Compound & Space group & System & Functional & Remark & Result \\
\hline
zinc-blende NiN & - & - & r2SCAN+rVV10 & - & volume 9.8 Å^3/atom \\
Au2Zn & C2/m, No. 12 & - & PET-MAD-S 1.6 (machine-learned potential) & - & volume 16.4 Å^3/atom \\
CaLuS2 & P4/mmm, No. 123 & - & LDA & - & DOS near EF (about ±0.2 eV) 0.264 states/eV per atom; mean carrier speed at the Fermi energy 8.530 10⁵ m/s; shear modulus (VRH average) 60.29 GPa; VRH-averaged elastic modulus E 149.2 GPa; elastic constant C11 166.3 GPa; elastic constant C12 93.77 GPa \\
BaSrMgMoO6 & F-43m & - & r²SCAN & doubtful & harmonic mean of the directional hole effective masses 1.500 m₀ \\
Mg3ZnO2S2 & C2 & - & HISS & - & shear modulus (VRH average) 34.05 GPa; VRH-averaged elastic modulus E 91.21 GPa; maximum zone-centre vibrational frequency of the computational cell 521.0 cm⁻¹; energy relative to the composition-weighted average of Zn2OS and Mg2OS in their I-42d forms -2.541 meV atom⁻¹; Voigt-Reuss-Hill Poisson ratio ν_VRH 0.340; longitudinal sound speed in the polycrystalline material 6.777 km/s \\
Sc4HfTiIr6 & C2/m & +0.5% biaxial strain in the (100) plane & PET-OMat-S (machine-learned potential) & - & strain energy 0.724 meV atom⁻¹; average in-plane stress (σxx + σyy)/2 (tensile > 0) 1.361 GPa \\
wurtzite ZnTe & P63mc & +2.4% biaxial strain in the (10-10) plane & r²SCAN & - & strain energy 9.537 meV atom⁻¹; average in-plane stress (σxx + σyy)/2 (tensile > 0) 2.168 GPa \\
BaAu2Cu3 & P6/mmm, No. 191 & - & HSE06 & - & volume 19.6 Å^3/atom \\